YCo (space group I4_1/amd, #141) was studied in r2SCAN, where its elastic shear modulus equals 39 GPa and its elastic modulus equals 98 GPa.
BaNiAlSi2 (space group R-3m, #166) was studied in r2SCAN, where its mean atomic volume equals 20.1 Å³/atom.